Task: estimate the transition-state theory on rev-vdW-DF2//r2SCAN+rVV10 result for tetrakis(dimethylamido)hafnium adsorbed on a full inhibitor layer of hexafluoroacetylacetone (enol) (bound by Hhfac → C5HO2F6* + ½ H2; 2.0 per nm²) on pristine W(110) (1.48 nm² supercell) (remark: not checked against measurements; with estimated vibrations).
Answer: Arrhenius Ea for molecular desorption at 250 °C 0.72 eV, log10 of the molecular desorption rate constant in s⁻¹ at 150 °C 10.5 and log10 of the molecular desorption rate constant in s⁻¹ at 250 °C 12.1

Q: What does transition-state theory on rev-vdW-DF2//r2SCAN+rVV10 give for butanethiol adsorbed on Ru(0001) with 1 ML of H in fcc hollow sites (1.01 nm² supercell) (remark: not checked against measurements)?
A: The Arrhenius Ea for molecular desorption at 250 °C is 0.46 eV, the log10 of the molecular desorption rate constant in s⁻¹ at 150 °C is 11.4 and the log10 of the molecular desorption rate constant in s⁻¹ at 250 °C is 12.5.

Q: What does transition-state theory on r2SCAN+rVV10 give for Mo(CO)6 adsorbed on a full inhibitor layer of bis(dimethylamino)dimethylsilane (bound by SiMe2(NMe2)2 + H* → SiC4H12N* + C2H7N; 1.8 per nm²) on amorphous Al2O3 with 7.2 OH/nm² (1.11 nm² supercell) (remark: not checked against measurements; one patch of a glass that a learned potential made; the slab has a lower form; with estimated vibrations)?
A: The Arrhenius Ea for molecular desorption at 250 °C is 0.42 eV, the base-10 logarithm of the Arrhenius A factor for non-dissociative desorption in s⁻¹ at 250 °C is 16.4, the log10 of the molecular desorption rate constant in s⁻¹ at 150 °C is 11.4, the log10 of the molecular desorption rate constant in s⁻¹ at 250 °C is 12.3 and the log10 of the molecular desorption rate constant in s⁻¹ at 350 °C is 13.0.

Q: What does transition-state theory on r2SCAN+rVV10 give for MoO2Cl2 adsorbed on a full inhibitor layer of butylphosphonic acid (bound by BuPO3H2 → PC4H10O3* + ½ H2; 5.6 per nm²), less one molecule per cell, on TiN (100), bare (1.78 nm² supercell) (remark: not checked against measurements; the adsorbed precursor is ionized, so this holds only at about one per cell; with estimated vibrations)?
A: The Arrhenius Ea for molecular desorption at 400 °C is 0.65 eV, the base-10 logarithm of the Arrhenius A factor for non-dissociative desorption in s⁻¹ at 400 °C is 16.4, the log10 of the molecular desorption rate constant in s⁻¹ at 250 °C is 10.1, the log10 of the molecular desorption rate constant in s⁻¹ at 400 °C is 11.6 and the log10 of the molecular desorption rate constant in s⁻¹ at 550 °C is 12.4.

Task: estimate the transition-state theory on ωB97M-V//r2SCAN+rVV10 result for triethylaluminium adsorbed on a full inhibitor layer of (dimethylamino)trimethylsilane (bound by SiMe3(NMe2) + H* → SiC3H9* + C2H7N; 2.8 per nm²) on amorphous SiO2 with 4.1 OH/nm² (1.45 nm² supercell) (remark: not checked against measurements; one patch of a glass that a learned potential made; the slab has a lower form; with estimated vibrations).
Answer: Arrhenius Ea for molecular desorption at 250 °C 0.68 eV, log10 of the molecular desorption rate constant in s⁻¹ at 150 °C 9.4, log10 of the molecular desorption rate constant in s⁻¹ at 250 °C 11.0 and log10 of the molecular desorption rate constant in s⁻¹ at 350 °C 12.0

Task: estimate the transition-state theory on rev-vdW-DF2//r2SCAN+rVV10 result for bis(cyclopentadienyl)ruthenium adsorbed on a full inhibitor layer of acetic acid (bound by AcOH → C2H3O2* + ½ H2; 6.7 per nm²), less one molecule per cell, on bare Cu(111) (1.48 nm² cell) (remark: not checked against measurements; with estimated vibrations).
Answer: Arrhenius Ea for molecular desorption at 250 °C 0.39 eV, log10 of the molecular desorption rate constant in s⁻¹ at 150 °C 11.7 and log10 of the molecular desorption rate constant in s⁻¹ at 250 °C 12.6

Task: estimate the transition-state theory on r2SCAN+rVV10 result for MoO2Cl2 adsorbed on a full inhibitor layer of acetylacetone (enol) (bound by Hacac + OH* → C5H7O2* + H2O; 3.3 per nm²) on amorphous HfO2 with 6.7 OH/nm² (1.19 nm² supercell) (remark: not checked against measurements; one patch of a glass that a learned potential made; with estimated vibrations).
Answer: Arrhenius Ea for molecular desorption at 400 °C 0.52 eV, base-10 logarithm of the Arrhenius A factor for non-dissociative desorption in s⁻¹ at 400 °C 16.4, log10 of the molecular desorption rate constant in s⁻¹ at 250 °C 11.4, log10 of the molecular desorption rate constant in s⁻¹ at 400 °C 12.5 and log10 of the molecular desorption rate constant in s⁻¹ at 550 °C 13.2

Task: estimate the transition-state theory on ωB97M-V//r2SCAN+rVV10 result for dimethylbis(methylcyclopentadienyl)hafnium adsorbed on a full inhibitor layer of acetic acid (bound by AcOH + NH2* → C2H3O2* + NH3; 4.3 per nm²) on a-Si3N4 with 4.3 NH2/nm² and 4.3 NH/nm² (1.16 nm² supercell) (remark: not checked against measurements; one patch of a glass that a learned potential made; the slab has a lower form; with estimated vibrations).
Answer: Arrhenius Ea for molecular desorption at 250 °C 0.96 eV, log10 of the molecular desorption rate constant in s⁻¹ at 150 °C 6.9, log10 of the molecular desorption rate constant in s⁻¹ at 250 °C 9.1 and log10 of the molecular desorption rate constant in s⁻¹ at 350 °C 10.6